Simulation summary

Ni2Si (space group Pnma), free-standing 0.64 nm diameter [001] nanowire, 21 atoms per repeat, as Ni14Si7, 300 K, current along the wire, by projection on atomic spheres | r²SCAN (remark: gapped, so only thermal carriers conduct and the value is very unsure) | fraction of the ballistic conductance carried by undercoordinated atoms: 88.0 %
hexagonal LuPdAl (space group P-62m, no. 189), (0001) single crystal, transport along [11-20], fully diffuse surface scattering (p = 0) | PBEsol + a Boltzmann size-effect model (remark: not checked against measurements; its bulk resistivity comes from a calculation that missed its lab check; the lattice has imaginary phonons at 295 K in one or more functionals) | thin-film resistivity at 295 K and 5 nm thickness: 50.5 μΩ cm | thin-film resistivity at 295 K and 10 nm thickness: 45.1 μΩ cm | thin-film resistivity at 295 K and 20 nm thickness: 41.9 μΩ cm
near-interface N dangling bond back-bonded to two Si for Si3N4 on polar GaN faces, 2.7 Å into the amorphous Si3N4 from interface 1, the Ga face, (0001), of GaN against Si3N4, total charge 0, reaction: N• + H2 → N-H + H | HISS + transition-state theory with a kT/h prefactor (remark: one path at one site in one model; the bonds that change differ from those named; the released atom ends up bonded, not free; not checked against measurements) | log10(k_forward [s⁻¹]), ZPE included, at 125 °C: 5.5 | log10(k_forward [s⁻¹]), ZPE included, at 400 °C: 8.8 | log10 of the ZPE-corrected reverse rate constant in s⁻¹ at 125 °C: -13.4 | log10 of the ZPE-corrected reverse rate constant in s⁻¹ at 400 °C: -2.4
isolated system of one neutral zirconium atom and one neutral xenon atom, most stable electronic state found, E = 0 for the dissociated atoms | scalar-relativistic PBE0 (remark: not checked against measurements) | potential energy of interaction with the atoms 2.4 Å apart: 1.507 eV | potential energy of interaction with the atoms 2.6 Å apart: 0.562 eV | potential energy of interaction with the atoms 2.8 Å apart: 0.154 eV | potential energy of interaction with the atoms 3 Å apart: -0.002 eV | potential energy of interaction with the atoms 3.25 Å apart: -0.055 eV
initially bare GaN(10-10) surface at HF coverage of 2.0 nm⁻², reaction HF(g) → HF(surface, split or whole), cell area 0.99 nm² | rev-vdW-DF2//r²SCAN+rVV10 (remark: not checked against measurements) | mean reaction energy between zero coverage and this coverage: -2.75 eV | ΔE_r averaged over the coverage interval starting at 1.0 nm⁻² and ending at this coverage: -2.98 eV
Sn-doped rutile TiO2 (1 Sn replacing Ti in 8 formula units), (110) film at +2% biaxial strain, space group Cm, the ideal rutile cell's axes a ≤ b | PBEsol on r²SCAN+rVV10 geometries (remark: not checked against measurements) | average titanium Born charge along a: 5.71 e | mean Born effective charge Z*_bb of Ti: 5.71 e | mean Z*_cc(Ti): 7.08 e | average tin Born charge along a: 4.76 e | mean Born effective charge Z*_bb of Sn: 4.76 e | mean Z*_cc(Sn): 5.17 e
amorphous SiO2 film surface with an areal OH density of 4.1/nm², reaction Ru(tmm)(CO)3 → Ru(tmm)(CO)2* + CO (Ru(tmm)(CO)3 = tricarbonyl(trimethylenemethane)ruthenium) at a full inhibitor layer of (dimethylamino)trimethylsilane (bound by SiMe3(NMe2) + H* → SiC3H9* + C2H7N; 2.8 per nm²), surface cell area 1.45 nm², p = 10 Pa | transition-state theory on r²SCAN+rVV10 (remark: not checked against measurements; from a constrained structure, not a true saddle; one patch of a glass that a learned potential made; the slab has a lower form; with estimated vibrations) | k_B T² d ln k/dT for the reaction from the adsorbed state at 250 °C: 3.30 eV | log₁₀ of the Arrhenius prefactor for the surface reaction starting from the adsorbed state, in s⁻¹, at 250 °C: 11.9 | log10[k(250 °C)/s⁻¹] for the adsorbed precursor state reacting: -19.8 | log10 of the reactive sticking probability at 250 °C: -33.4
amorphous In-Ga oxide (In:Ga = 2:1), Ga atom (neighbours O at 1.84, 1.86, 1.88 and 2.19 Å; H at 2.05 Å; nearest metal Ga at 2.88 Å; 1.93 Å from the defect) at an O vacancy holding one H (charge 0; as H on metal; the missing O was bonded to 2 In and 2 Ga; nearest metals Ga at 1.9 Å, Ga at 2.1 Å, In at 2.2 Å, In at 2.6 Å and Ga at 3.4 Å) | HSE06 on r²SCAN geometries (remark: not checked against measurements; a learned potential made the glass; it may ionize in a larger cell; this method's Ga and In couplings were 30 to 70% too small in two measured radicals; the isotropic part lacks core polarization; this form is never the stable one in HSE06) | ⁶⁹Ga Fermi-contact hyperfine constant: 351 MHz | smallest-magnitude principal value of the ⁶⁹Ga hyperfine tensor: 332 MHz | ⁶⁹Ga hyperfine principal value (intermediate in magnitude): 333 MHz | ⁶⁹Ga hyperfine principal value (largest in magnitude): 388 MHz
pristine Mo(110), surface Mo atom (bonded to 10 Mo, and to C and Al of the adsorbate; 0.1 Å above the adsorbate-free surface's top heavy atom; one of 3 alike) beside intact adsorbed AlMe3, adsorption density 0.89 nm⁻² | r²SCAN+rVV10 (remark: at best metastable, as a reacted form is lower) | shortest Mo–Mo bond length: 2.70 Å | maximum Mo–Mo bond length: 3.24 Å | length of the Mo-C bond to the adsorbed species: 2.64 Å | length of the Mo-Al bond to the adsorbed species: 2.72 Å
Ni2B (space group I4/mcm), (101) top surface, current along [11-1], single crystal with fully diffuse surfaces | r²SCAN + a Boltzmann size-effect model (remark: not checked against measurements; its bulk resistivity comes from a calculation that missed its lab check) | thin-film resistivity at 295 K and 5 nm thickness: 17.3 μΩ cm | thin-film resistivity at 295 K and 10 nm thickness: 13.0 μΩ cm | thin-film resistivity at 295 K and 20 nm thickness: 10.7 μΩ cm
gaseous cyclo[C(CH3)CH2CH2CH2CH2CH], 10 Pa in 100 Pa N2 | unimolecular rate theory on ωB97M-V//PBE0-D3(BJ) (remark: this method missed its lab check on main-group rates; faster routes may be missing) | lg(k/s⁻¹) at 100 °C, total for one-step unimolecular decomposition: -24.4 | lg(k/s⁻¹) at 200 °C, total for one-step unimolecular decomposition: -16.5 | lg(k/s⁻¹) at 300 °C, total for one-step unimolecular decomposition: -11.3 | lg(k/s⁻¹) at 400 °C, total for one-step unimolecular decomposition: -7.6 | temperature at which the overall one-step unimolecular dissociation rate reaches 0.01 s⁻¹: 635 °C
wurtzite Al0.67Sc0.33N with Mg on 12.5% of the cation sites and compensating vacancies on 4.17% of the N sites, fully relaxed, single Al26Sc16Mg6N46 SQS, single domain | r²SCAN+rVV10 (remark: not checked against measurements) | elastic stiffness C11: 261 GPa | elastic stiffness C12: 134 GPa | elastic stiffness C13: 118 GPa | elastic stiffness C33: 155 GPa | elastic stiffness C44: 95 GPa